Calculated properties

When the gas-phase silylation Ni(CH2CHCH2)Cp + SiH4 → Ni(SiH3)Cp + CH3CHCH2 is calculated with PW6B95-D3(BJ)//ωB97X-D3(BJ) (remark: not checked against measurements), the activation enthalpy at 298 K (from separated reactants, triplet path) is 108.5 kJ/mol.

We ran ωB97M-V//PBE0-D3(BJ) on the gas-phase reaction GaH2(OiPr) → GaH3 + Me2CO (remark: not checked against measurements; the saddle lies below the separated products) and found that its activation enthalpy at 298 K (one step) is 109.4 kJ/mol, its Gibbs energy of activation at 298 K and 1 bar (one step) is 112 kJ/mol, its Gibbs energy of activation at 500 K and 1 bar (one step) is 114 kJ/mol and its Gibbs energy of activation at 700 K and 1 bar (one step) is 115 kJ/mol.

We ran RPBE//PBE0-D3(BJ) on the gas-phase reaction Al(EtCp)Cl2 → Al(CH3)Cl2 + cyclo[C(CH2)CHCHCHCH] (remark: the same calculation in ωB97M-V missed its lab check on main-group barriers; a bond opens before this saddle, over an unknown barrier) and found that its activation enthalpy at 298 K (one step) is 175.9 kJ/mol.

When the gas-phase reaction GeI4 + HF → GeFI3 + HI is calculated with PBE0-D3(BJ) (remark: not checked against measurements; the barrier from the reactants' complex may be much higher), the activation enthalpy at 298 K (one step, from separated reactants) is 118.9 kJ/mol and the activation entropy at 298 K and 1 bar (one step, from separated reactants) is -127 J/(mol K).

We ran CCSD(T)//ωB97X-D3(BJ) on the reaction of ZrCl4 with SiH4 to form Zr(SiH3)Cl3 and HCl in the gas phase (remark: not checked against measurements; its basis overbinds saddles with such heavy atoms, so the barrier is probably too low) and found that its activation enthalpy at 298 K (from separated reactants, singlet path) is 199.4 kJ/mol.

When the reaction of WOF4 with SiH4 to form WO(SiH3)F3 and HF in the gas phase is calculated with PBE0-D3(BJ)//ωB97X-D3(BJ) (ωB97X-V for some structures) (remark: not checked against measurements), the activation enthalpy at 298 K (from separated reactants, singlet path) is 173.9 kJ/mol.

We ran ωB97M-V//PBE0-D3(BJ) on the gas-phase reaction Mo(OtBu)6 + H2O → Mo(OH)(OtBu)5 + tBuOH (remark: not checked against measurements; the barrier from the reactants' complex may be much higher) and found that its activation enthalpy at 298 K (one step, from separated reactants) is 150.8 kJ/mol, its Gibbs energy of activation at 298 K and 1 bar (one step, from separated reactants) is 207 kJ/mol, its Gibbs energy of activation at 500 K and 1 bar (one step, from separated reactants) is 244 kJ/mol and its Gibbs energy of activation at 700 K and 1 bar (one step, from separated reactants) is 279 kJ/mol.

When the gas-phase reaction AlH2(nPr) → AlH3 + propene is calculated with CCSD(T)//PBE0-D3(BJ) (remark: the same calculation in ωB97M-V missed its lab check), the activation enthalpy at 298 K (one step) is 109.3 kJ/mol.

When the gas-phase formation of Rh(CH3O)(CO)2 and CH3CHCH2 from Rh(CH2CHCH2)(CO)2 and CH3OH by protonolysis is calculated with CCSD(T)//ωB97X-D3(BJ) (remark: the same calculation in ωB97M-V missed its lab check on activation energies; the saddle lies below the separated products; its basis overbinds saddles with such heavy atoms, so the barrier is probably too low), the activation enthalpy at 298 K (from separated reactants, singlet path) is 63.5 kJ/mol.

When the gas-phase reaction TaF4(NHMe) → TaHF4 + HN=CH2 is calculated with r²SCAN-D4//PBE0-D3(BJ) (remark: not checked against measurements; the saddle lies below the separated products), the activation enthalpy at 298 K (one step) is 197.9 kJ/mol.

When the gas-phase reaction Rh(EtCp)(cod) → Rh(CH3)(cod) + cyclo[C(CH2)CHCHCHCH] (cod: 1,5-cyclooctadiene) is calculated with ωB97M(2)//PBE0-D3(BJ) (remark: the same calculation in ωB97M-V missed its lab check on main-group barriers; the saddle lies below the separated products; a bond opens before this saddle, over an unknown barrier), the activation enthalpy at 298 K (one step) is 288.8 kJ/mol.

We ran CCSD(T)//PBE0-D3(BJ) on the gas-phase reaction Zn(nPr)2 → ZnH(nPr) + propene (remark: not checked against measurements) and found that its activation enthalpy at 298 K (one step) is 177.8 kJ/mol.

When the gas-phase reaction Ti(nPr)(NMe2)3 → TiH(NMe2)3 + propene is calculated with ωB97M(2)//PBE0-D3(BJ) (remark: not checked against measurements), the activation enthalpy at 298 K (one step) is 143.9 kJ/mol.

We ran r²SCAN-D4//PBE0-D3(BJ) on the gas-phase reaction Ge(OtBu)4 + HF → GeF(OtBu)3 + tBuOH (remark: not checked against measurements; the barrier from the reactants' complex may be much higher) and found that its activation enthalpy at 298 K (one step, from separated reactants) is 24.3 kJ/mol.

We ran r²SCAN-D4//ωB97X-D3(BJ) on the gas-phase oxidative-addition pathway from RuCl2(CO)2 + Si2H6 to Ru(SiH3)2Cl2(CO)2 (remark: the same calculation in ωB97M-V missed its lab check on activation energies) and found that its activation enthalpy at 298 K (from separated reactants, triplet path) is 67.6 kJ/mol.

When the gas-phase reaction Ru(EtCp)(dmpd) + C6H5OH → Ru(OC6H5)(dmpd) + EtCpH (second reactant: a molecular model of a phenolic hydroxyl; surface modeled: an oxidised carbon mask, or a resist; EtCpH: 1-ethylcyclopentadiene, dmpd: 2,4-dimethylpentadienyl) is calculated with r²SCAN-D4//ωB97X-D3(BJ) (remark: not checked against measurements; the saddle lies below the separated products), the activation enthalpy at 298 K (from separated reactants, singlet path) is 118.2 kJ/mol.

We ran PBE0-D3(BJ) on the gas-phase reaction Si(NEtMe)4 → SiH(NEtMe)3 + MeN=CHMe (remark: not checked against measurements) and found that its activation enthalpy at 298 K (one step) is 309.4 kJ/mol and its activation entropy at 298 K and 1 bar (one step) is -9 J/(mol K).

When gas-phase ligand exchange between SiBr4 and Si2H6 to form SiHBr3 and SiH3SiH2Br is calculated with r²SCAN-D4//ωB97X-D3(BJ) (remark: not checked against measurements), the activation enthalpy at 298 K (from separated reactants, singlet path) is 161.8 kJ/mol.

We ran PW6B95-D3(BJ)//ωB97X-D3(BJ) on the gas-phase protolysis MoCp(CO)2(NO) + CH3OH → Mo(CH3O)(CO)2(NO) + CpH (remark: the same calculation in ωB97M-V missed its lab check on activation energies; the saddle lies below the separated products) and found that its activation enthalpy at 298 K (from separated reactants, singlet path) is 131.6 kJ/mol.

When the gas-phase reaction Si2Cl6 → SiCl4 + SiCl2 is calculated with PBE0-D3(BJ) (remark: the same calculation in ωB97M-V missed its lab check on main-group barriers), the activation enthalpy at 298 K (one step) is 189.9 kJ/mol and the activation entropy at 298 K and 1 bar (one step) is 5 J/(mol K).

When the reaction of HfCl4 with SiHCl3 to form Hf(SiCl3)Cl3 and HCl in the gas phase is calculated with CCSD(T)//ωB97X-D3(BJ) (remark: not checked against measurements; its basis overbinds saddles with such heavy atoms, so the barrier is probably too low), the activation enthalpy at 298 K (from separated reactants, singlet path) is 201.5 kJ/mol.

When the gas-phase reaction Al(iBu)Cl2 → AlHCl2 + Me2C=CH2 is calculated with ωB97M-V//PBE0-D3(BJ) (remark: this method missed its lab check), the activation enthalpy at 298 K (one step) is 118.5 kJ/mol, the Gibbs energy of activation at 298 K and 1 bar (one step) is 126 kJ/mol, the Gibbs energy of activation at 500 K and 1 bar (one step) is 130 kJ/mol and the Gibbs energy of activation at 700 K and 1 bar (one step) is 133 kJ/mol.

We ran PBE0-D3(BJ) on the gas-phase reaction Al(N(CH3)2)(CH3)2 → AlH(CH3)2 + CH3NCH2 (remark: the same calculation in ωB97M-V missed its lab check on main-group barriers; the saddle lies below the separated products) and found that its activation enthalpy at 298 K (one step) is 158.0 kJ/mol and its activation entropy at 298 K and 1 bar (one step) is -3 J/(mol K).

When the gas-phase protolysis Cu(Me-amd) + N2H4 → Cu(NH2NH) + HMe-amd (HMe-amd: N,N'-dimethylacetamidine, Me-amd: N,N'-dimethylacetamidinate) is calculated with r²SCAN-D4//ωB97X-D3(BJ) (remark: the same calculation in ωB97M-V missed its lab check on activation energies; the saddle lies below the separated products), the activation enthalpy at 298 K (from separated reactants, singlet path) is -107.2 kJ/mol.

When the gas-phase reaction SiMe3(nBu) → SiHMe3 + C4H8 (C4H8: 1-butene) is calculated with ωB97M(2)//PBE0-D3(BJ) (remark: not checked against measurements), the activation enthalpy at 298 K (one step) is 364.3 kJ/mol.

When gas-phase ligand exchange between SiH3N(CH3)2 and SiCl4 to form SiH2ClN(CH3)2 and SiHCl3 is calculated with PBE0-D3(BJ)//ωB97X-D3(BJ) (remark: not checked against measurements), the activation enthalpy at 298 K (from separated reactants, singlet path) is 122.7 kJ/mol.

We ran ωB97M-V//PBE0-D3(BJ) on the gas-phase reaction CoCp(chd) + H2 → CoH(chd) + CpH (chd: 1,3-cyclohexadiene) (remark: not checked against measurements; the products need a change of spin; oxidative addition wasn't searched) and found that its activation enthalpy at 298 K (one step, from separated reactants) is 209.2 kJ/mol, its Gibbs energy of activation at 298 K and 1 bar (one step, from separated reactants) is 244 kJ/mol, its Gibbs energy of activation at 500 K and 1 bar (one step, from separated reactants) is 269 kJ/mol and its Gibbs energy of activation at 700 K and 1 bar (one step, from separated reactants) is 295 kJ/mol.

When gas-phase ligand exchange between MoO2Br2 and SiH2Cl2 to form MoH(O)2Br and SiHBrCl2 is calculated with PW6B95-D3(BJ)//ωB97X-D3(BJ) (remark: not checked against measurements), the activation enthalpy at 298 K (from separated reactants, singlet path) is 98.6 kJ/mol.

We ran PBE0-D3(BJ)//ωB97X-D3(BJ) on the gas-phase reaction MoCl5 + SiF(OSiH3)3 → MoCl4F + SiCl(OSiH3)3 (second reactant: a molecular model of a fluoride; surface modeled: silica) (remark: not checked against measurements) and found that its activation enthalpy at 298 K (from separated reactants, doublet path) is 79.2 kJ/mol.

We ran CCSD(T)//PBE0-D3(BJ) on the gas-phase reaction ReO3Me + H2O → ReO3(OH) + CH4 (remark: not checked against measurements; the barrier from the reactants' complex may be much higher) and found that its activation enthalpy at 298 K (one step, from separated reactants) is 151.7 kJ/mol.

When the gas-phase abstraction Pt(CH3)3Cp + H → Pt(CH2)(CH3)2Cp + H2 is calculated with PW6B95-D3(BJ)//ωB97X-D3(BJ) (remark: the same calculation in ωB97M-V missed its lab check on activation energies), the activation enthalpy at 298 K (from separated reactants, doublet path) is 19.5 kJ/mol.

We ran ωB97M(2)//PBE0-D3(BJ) on the gas-phase reaction RuCl3 + SiH4 → RuHCl2 + SiH3Cl (remark: not checked against measurements; the reactants first form a complex; oxidative addition wasn't searched) and found that its activation enthalpy at 298 K (one step, from separated reactants) is -17.0 kJ/mol.